Q: What does hybrid DFT (HSE06) give for In3Al3P2As4 (P3m1) (+0.75% biaxial strain in the (0001) plane)?
A: The strain normal to the (0001) plane is -0.374 %.

Q: What does DFT (r2SCAN) give for CuO (R3m) ((0001) plane strained biaxially by +0.8%)?
A: The strain normal to the (0001) plane is -0.966 %.

Task: estimate the DFT (r2SCAN) result for Hg3Zn5S6Se2 (P3m1) (-1.6% biaxial strain in the (0001) plane).
Answer: strain normal to the (0001) plane 1.084 %

Task: estimate the DFT (r2SCAN) result for W4Mo3 (R-3m) (-2.4% biaxial strain in the (0001) plane).
Answer: strain normal to the (0001) plane 2.404 %